DFT results

Mg15Ni14O32 (R32), temperature: 900; Boltzmann equation in r²SCAN+U (remark: without scattering by spins); mean lattice thermal conductivity at 900 K by the Boltzmann equation in r2SCAN+U: 3.60 W/(m K); lattice thermal conductivity in its worst direction at 900 K by the Boltzmann equation in r2SCAN+U: 3.55 W/(m K); ratio of the best direction's lattice thermal conductivity to the worst's at 900 K by the Boltzmann equation in r2SCAN+U: 1.04